[r2SCAN] Rb2AgGaAs2 in Ibam: electronic permittivity by r2SCAN = 8.56